Simulation summary

MS-B86bl run on Al3Au4Hf (#123) finished: density of states within about 0.2 eV of the Fermi level = 0.247 states/eV per atom
PBEsol run on L12 Ir3Ti, -1% (111) biaxial strain finished: density of states within about 0.2 eV of the Fermi level = 0.649 states/eV per atom, mean Fermi velocity = 5.019 10⁵ m/s, energy relative to the unstrained cell = 6.825 meV/atom, mean in-plane stress, positive in tension = -7.997 GPa
PBEsol run on Nb5Ti (#65), under an applied pressure of 7.5 GPa finished: density of states within about 0.2 eV of the Fermi level = 1.488 states/eV per atom
r2SCAN run on TaW3 (#63) finished: density of states within about 0.2 eV of the Fermi level = 0.337 states/eV per atom
HSE06 run on Ta3W2Zr (#123) finished: density of states within about 0.2 eV of the Fermi level = 0.796 states/eV per atom
HSE06 run on CrNTi2 (#166), in the unit cell of Zr2CrN finished: density of states within about 0.2 eV of the Fermi level = 0.501 states/eV per atom, spin polarisation near the Fermi level = 14.01 %, largest spin moment on one atom = 4.510 μB
r2SCAN run on Mo2Nb (#65) finished: density of states within about 0.2 eV of the Fermi level = 0.497 states/eV per atom, Drude plasma energy (mean over directions) = 7.707 eV, resistivity times mean free path, ρλ (mean over directions) = 7.451 10⁻¹⁶ Ω m²
PBEsol run on CMo2N3Nb2 (#25), in the unit cell of Ta2Nb2CN3 finished: density of states within about 0.2 eV of the Fermi level = 0.284 states/eV per atom
r2SCAN run on CuGaSn (#69) finished: density of states within about 0.2 eV of the Fermi level = 0.365 states/eV per atom, Drude plasma energy (mean over directions) = 8.271 eV, resistivity times mean free path, ρλ (mean over directions) = 8.613 10⁻¹⁶ Ω m²
r²SCAN+D3(BJ)-ATM run on LaRu2GeP (I4mm) finished: density of states within about 0.2 eV of the Fermi level = 0.419 states/eV per atom
rev-vdW-DF2 run on Ru2TaZr (#123) finished: density of states within about 0.2 eV of the Fermi level = 0.854 states/eV per atom, mean Fermi velocity = 3.286 10⁵ m/s
TM run on Ga3AlBi3As (Pm) finished: density of states within about 0.2 eV of the Fermi level = 0.073 states/eV per atom
HSE06 run on GaTaW2 (#123), in the unit cell of TaV2Ga finished: density of states within about 0.2 eV of the Fermi level = 0.502 states/eV per atom, mean Fermi velocity = 4.286 10⁵ m/s
HSE06 run on MnFe2Si (Fm-3m), +3.6% shear strain between [110] and [001] (remark: doubtful: the cells may be in different spin or electronic states, so their differences needn't come from the stated change) finished: density of states within about 0.2 eV of the Fermi level = 0.360 states/eV per atom, spin polarisation near the Fermi level = -29.09 %, largest spin moment on one atom = 3.733 μB, energy relative to the unstrained cell = -84.33 meV/atom, shear stress = -4.061 GPa
PBEsol run on F2Fe2OSe2Sr2 (#139), under an applied pressure of 12 GPa (remark: doubtful: two programs disagree under PBEsol) finished: density of states within about 0.2 eV of the Fermi level = 0.477 states/eV per atom, spin polarisation near the Fermi level = -9.75 %
r²SCAN+SOC run on CPbSi (#8) finished: density of states within about 0.2 eV of the Fermi level = 0.317 states/eV per atom
HSE06 run on AgCu5Sn2 (#38) (remark: doubtful) finished: density of states within about 0.2 eV of the Fermi level = 0.216 states/eV per atom
HSE06 run on AlCV2 (#166), in the unit cell of Ti2AlC finished: density of states within about 0.2 eV of the Fermi level = 0.590 states/eV per atom, mean Fermi velocity = 3.466 10⁵ m/s
PBEsol run on Sc4Zr (#87) finished: density of states within about 0.2 eV of the Fermi level = 1.392 states/eV per atom, shear modulus (Hill average) = 30.86 GPa, Young's modulus (Hill average) = 79.43 GPa, elastic constant C11 = 96.49 GPa, elastic constant C12 = 42.05 GPa, elastic constant C13 = 48.39 GPa
r2SCAN run on BPd (#63), in the unit cell of NiB finished: density of states within about 0.2 eV of the Fermi level = 0.203 states/eV per atom, mean Fermi velocity = 7.390 10⁵ m/s
PBEsol run on Lu2STe (#160) (remark: doubtful: the average over energy may be far from the value at the Fermi level itself, and can even change the other way) finished: density of states within about 0.2 eV of the Fermi level = 0.150 states/eV per atom
HSE06 run on Ba2MnSe6Ti (#164), (0001)-plane biaxial strain: +2.25%, cell clamped out of plane (remark: not the ground state) finished: density of states within about 0.2 eV of the Fermi level = 0.086 states/eV per atom, spin polarisation near the Fermi level = 89.26 %, largest spin moment on one atom = 3.716 μB, energy relative to the unstrained cell = 6.932 meV/atom, mean in-plane stress, positive in tension = 1.825 GPa
HSE06 run on AsLaRu2Si (#107) finished: density of states within about 0.2 eV of the Fermi level = 0.330 states/eV per atom
MS2 run on TiCu2 (P6/mmm), on the lattice of TiAg2 finished: density of states within about 0.2 eV of the Fermi level = 0.935 states/eV per atom, mean Fermi velocity = 3.421 10⁵ m/s
HSE06 run on AgGaNi2 (#139) finished: density of states within about 0.2 eV of the Fermi level = 0.244 states/eV per atom, mean Fermi velocity = 9.783 10⁵ m/s
r2SCAN run on BaCaSb2Sn (#36), in the unit cell of BaCaZnSb2 finished: density of states within about 0.2 eV of the Fermi level = 0.202 states/eV per atom
r2SCAN run on AsGeRu2Sr (#107) finished: density of states within about 0.2 eV of the Fermi level = 0.483 states/eV per atom
r²SCAN+SOC run on MnPd2Sn (#225) finished: density of states within about 0.2 eV of the Fermi level = 0.377 states/eV per atom, largest spin moment on one atom = 4.168 μB, largest orbital moment on one atom, in size = 0.007 μB; vs experimental value: ordered moment = 4.2 μB (for Mn)
r2SCAN run on Mo2Nb5V (#5) finished: density of states within about 0.2 eV of the Fermi level = 1.005 states/eV per atom
LDA+SOC run on Ca3PtSr (#221) finished: density of states within about 0.2 eV of the Fermi level = 0.644 states/eV per atom
WC run on RhV (#10) finished: density of states within about 0.2 eV of the Fermi level = 0.750 states/eV per atom
HISS run on Al2NiSrZn (#107) finished: density of states within about 0.2 eV of the Fermi level = 0.437 states/eV per atom